Calculated properties

Compound	Symmetry	Functional	Result
HfTe4	P4/mcc	HSE06 with spin-orbit coupling	band gap by HSE06 with spin-orbit coupling 0.00 eV; topological band gap by HSE06 0.00 eV
Pt3Bi2S2	I213	HSE06 with spin-orbit coupling	band gap by HSE06 with spin-orbit coupling 0.00 eV; topological band gap by HSE06 0.00 eV
ZrTe4	P4/mcc	HSE06 with spin-orbit coupling	band gap by HSE06 with spin-orbit coupling 0.00 eV; topological band gap by HSE06 0.00 eV
BiAlCdTe	R3m	HSE06 with spin-orbit coupling	band gap by HSE06 with spin-orbit coupling 0.08 eV; inversion energy by HSE06 (negative if inverted) 0.08 eV